DFT results

Task: estimate the HSE06+D3 result for orthorhombic SbAsS3 (space group Pnma).
Answer: calculated bandgap energy 1.27 eV
Measurements on SbAsS3 (amorphous) find an optical gap of 1.87 eV (film, 298 K, indirect allowed Tauc fit, after 532 nm laser illumination, optical transmission).

Q: What does HSE06 give for xenotime-type holmium orthoarsenate?
A: The ρ_calc is 6.51 g/cm³ and the decomposition energy ΔE_d (compound minus competing phases) is -296 meV atom⁻¹.